An O atom (bonded to 2 In and 1 Zn at 1.89 to 2.19 Å) in InGaZnO4 (amorphous) (quenched structure 6, no defects) was studied in HSE06 on r2SCAN geometries (remark: such values missed their lab check; a learned potential made the glass), where its oxygen-17 quadrupolar coupling C_Q equals 5.89 MHz.